Q: What does r²SCAN give for an O atom (bonded to 1 In, 1 Ga and 1 Zn at 1.82 to 2.15 Å) in low-density a-InGaZnO4 model with ρ = 4.75 g·cm⁻³ (defect-free, quenched sample 6) (remark: such values missed their lab check; a learned potential made the glass)?
A: The quadrupole coupling C_Q of ¹⁷O is 3.87 MHz and the field-gradient asymmetry η is 0.15.